{"compound": "Mg3Zn8Al", "space_group": "R3m", "system": "Ca substituting for Mg (next to 1 Al, 3 Mg and 12 Zn), 16.7% Ca", "method": "HSE03", "N(E) within ~0.4 eV of EF [states/eV per atom]": 0.301}
{"compound": "AlB2-type ScB2", "method": "r²SCAN+SOC", "N(E) within ~0.4 eV of EF [states/eV per atom]": 0.273}